First-principles data

Calculations on PdF3 (R-3) with PBE yield a crystal density of 4.84 g/cm^3, an energy relative to the most stable decomposition products of -105 meV atom⁻¹ and a cohesive energy of the solid of 3.06 eV per atom.